| compound | space group | system | theory | remark | result |
|---|---|---|---|---|---|
| ScAlO3 | R3c | -1.5% biaxial strain in the (0001) plane | PBEsol | - | energy difference ΔE with respect to the unstrained lattice 7.077 meV atom⁻¹; direction-averaged in-plane stress σip (positive for tension) -7.551 GPa |
| arsenic pentafluoride | I4/m | (001) in-plane biaxial strain of +1.6%, no out-of-plane cell relaxation | PBE+D3 | doubtful: it relaxed to a cell whose proportions differ from the given one's by over 8% | energy difference ΔE with respect to the unstrained lattice 1.536 meV atom⁻¹; direction-averaged in-plane stress σip (positive for tension) 0.971 GPa |
| Fe2Co | Fmmm | -1.5% biaxial strain parallel to (010) | PET-OMat-S (machine-learned potential) | - | energy difference ΔE with respect to the unstrained lattice 5.468 meV atom⁻¹; direction-averaged in-plane stress σip (positive for tension) -5.279 GPa |
| wurtzite AlSb | P63mc | +0.5% biaxial strain in the (11-20) plane | PET-OMat-S (machine-learned potential) | - | energy difference ΔE with respect to the unstrained lattice 0.448 meV atom⁻¹; direction-averaged in-plane stress σip (positive for tension) 0.477 GPa |
| Al3NP2 | C222 | -1% axial strain in the [100] direction | MACE-MPA-0 (machine-learned potential) | - | energy difference ΔE with respect to the unstrained lattice 0.378 meV atom⁻¹; σ_uniaxial (tensile > 0) -0.721 GPa |
| CdHgZnTe3 | Imm2 | +1.5% biaxial strain parallel to (001) | Stillinger-Weber (force field) | - | energy difference ΔE with respect to the unstrained lattice 2.788 meV atom⁻¹; direction-averaged in-plane stress σip (positive for tension) 0.925 GPa |
| BaCaF4 | P4/mmm | +3% biaxial strain in the (001) plane, other dimensions held | PBE | - | energy difference ΔE with respect to the unstrained lattice 11.26 meV atom⁻¹; direction-averaged in-plane stress σip (positive for tension) 3.687 GPa |
| ordered Cd0.5Zn0.5O | P-4m2 | -1.5% axial strain in the [100] direction | revPBE+D3 | - | energy difference ΔE with respect to the unstrained lattice 0.570 meV atom⁻¹; σ_uniaxial (tensile > 0) -0.892 GPa |
| Ti3GeO8 | P3m1 | +2% biaxial strain parallel to (11-20) | MACE-MPA-0 (machine-learned potential) | - | energy difference ΔE with respect to the unstrained lattice 4.298 meV atom⁻¹; direction-averaged in-plane stress σip (positive for tension) 1.543 GPa |
| Mg2SiO4 | Fd-3m | -2.4% uniaxial strain along [110], other dimensions held | PBEsol | - | energy difference ΔE with respect to the unstrained lattice 6.526 meV atom⁻¹; σ_uniaxial (tensile > 0) -8.985 GPa |
| ordered AlP0.8As0.2 | Imm2 | under uniaxial strain of -3% in the [100] direction, other dimensions fixed | PET-MAD-S 1.6 (machine-learned potential) | - | energy difference ΔE with respect to the unstrained lattice 9.178 meV atom⁻¹; σ_uniaxial (tensile > 0) -4.798 GPa |
| CdZn5S3Se3 | Cm | +1.5% biaxial strain parallel to (100) | Stillinger-Weber (force field) | - | energy difference ΔE with respect to the unstrained lattice 4.694 meV atom⁻¹; direction-averaged in-plane stress σip (positive for tension) 2.213 GPa |
| PbTiO4 | Cmmm | +1.2% biaxial strain in the (001) plane | PET-MAD-S 1.6 (machine-learned potential) | - | energy difference ΔE with respect to the unstrained lattice 2.846 meV atom⁻¹; direction-averaged in-plane stress σip (positive for tension) 3.083 GPa |
| ordered Sn0.625Si0.375 | P3m1 | +0.75% biaxial strain parallel to (0001) | MACE-MPA-0 (machine-learned potential) | - | energy difference ΔE with respect to the unstrained lattice 0.889 meV atom⁻¹; direction-averaged in-plane stress σip (positive for tension) 0.644 GPa |
| anti-rutile dititanium nitride | - | (001) in-plane biaxial strain of -2.4%, no out-of-plane cell relaxation | GFN1-xTB (tight binding) | - | energy difference ΔE with respect to the unstrained lattice 18.23 meV atom⁻¹; direction-averaged in-plane stress σip (positive for tension) -10.83 GPa |
| ordered In0.5Al0.5P | P3m1 | +1% axial strain in the [1-100] direction | GFN1-xTB (tight binding) | - | energy difference ΔE with respect to the unstrained lattice 0.574 meV atom⁻¹; σ_uniaxial (tensile > 0) 0.780 GPa |
| ordered Ge0.125Si0.875 | Pmm2 | shear strain of +3% between the [100] and [010] directions | PBEsol | - | energy difference ΔE with respect to the unstrained lattice 2.644 meV atom⁻¹; shearing stress 1.387 GPa |
| PtNiSi2 | Pmn21 | +2.25% shear strain between [010] and [100] | SevenNet-0 (machine-learned potential) | - | energy difference ΔE with respect to the unstrained lattice 1.019 meV atom⁻¹; shearing stress 1.050 GPa |
| TiTaSi2 | Immm | +1% biaxial strain in the (010) plane | MACE-MPA-0 (machine-learned potential) | - | energy difference ΔE with respect to the unstrained lattice 2.932 meV atom⁻¹; direction-averaged in-plane stress σip (positive for tension) 2.996 GPa |
| MgGa2S2Se2 | C2 | (001) in-plane biaxial strain of +2.25%, no out-of-plane cell relaxation | PBE | - | energy difference ΔE with respect to the unstrained lattice 6.818 meV atom⁻¹; direction-averaged in-plane stress σip (positive for tension) 1.829 GPa |
| niobium phosphide | I41md | +2% biaxial strain parallel to (001) | PBE | - | energy difference ΔE with respect to the unstrained lattice 12.83 meV atom⁻¹; direction-averaged in-plane stress σip (positive for tension) 6.664 GPa |
| Sr3ReH7 | P63/mmc | -1.5% axial strain in the [0001] direction | MACE-MPA-0 (machine-learned potential) | - | energy difference ΔE with respect to the unstrained lattice 0.837 meV atom⁻¹; σ_uniaxial (tensile > 0) -1.173 GPa |
| In2PSb | P3m1 | -1.2% biaxial strain in the (10-10) plane | SevenNet-0 (machine-learned potential) | - | energy difference ΔE with respect to the unstrained lattice 1.524 meV atom⁻¹; direction-averaged in-plane stress σip (positive for tension) -0.657 GPa |
| FePt2Ni | Pmmm | -1.2% axial strain in the [001] direction | EAM (force field) | - | energy difference ΔE with respect to the unstrained lattice 0.769 meV atom⁻¹; σ_uniaxial (tensile > 0) -1.705 GPa |